DFT results

B2 IrAl by DFT-LDA → longitudinal speed of sound in a polycrystal 5.340 km/s, transverse speed of sound in a polycrystal 2.702 km/s, elastic Debye temperature 382.5 K